Calculated properties

Q: What does r²SCAN + Boltzmann transport with electron-phonon scattering give for CsCl-type LuCd (Pm-3m) (remark: this method missed its lab check)?
A: The phonon-limited resistivity at 295 K is 15.5 μΩ cm and the electron mean free path at 295 K, as ρλ over the phonon-limited resistivity is 7.83 nm.

Task: estimate the one-shot HSE06 on r²SCAN+rVV10 orbitals and geometries result for a vacuum-separated ZrO₂ (101) slab containing 5 cation planes and constructed from the tetragonal structure (space group P42/nmc) (3.6 × 3.6 × 5.2 Å cell setting, +3% equibiaxial strain, adsorbate-free) (remark: not checked against measurements).
Answer: energy of the equally strained crystal that it was cut from relative to the bulk monoclinic (P21/c) phase without strain 136.6 meV per cation

Task: estimate the ωB97M-V//r²SCAN+rVV10 result for the reaction O-H* + MoO2Cl2 → O-MoO2Cl* + HCl (first ligand exchange) on AlN(101̄0) passivated with OH on Al and H on N, one on each top-layer atom (in-plane supercell area 0.93 nm²) (remark: not checked against measurements).
Answer: adsorption energy before reaction (negative if bound) -1.72 eV, reaction energy (from the separated reactants to the separated products) -0.51 eV, reaction energy (from the separated reactants to the separated products, at the best site found) -0.57 eV, reaction energy (from the separated reactants to the adsorbed products, before desorption) -0.78 eV and desorption energy of the gaseous product 0.28 eV

Q: What does DLPNO-CCSD(T)/CBS//B3LYP-D4 plus ωB97M-V/SMD solvation give for the aqueous cleavage of the Si-H bond of Si(SiH3)3-H (a cluster model of silicon) by acid hydrolysis with H3O⁺ (3 further explicit waters, etchant at 1 mol/L, direct path with no adduct) (remark: this method missed its lab check; probably too high, as the hydronium must stay beside the bond)?
A: The Gibbs energy barrier at 25 °C (largest rise from the reactants or any minimum reached first) is 150.5 kJ/mol and the log10 of the Eyring rate per bond in s⁻¹ (25 °C, 1 mol/L of etchant) is -13.6.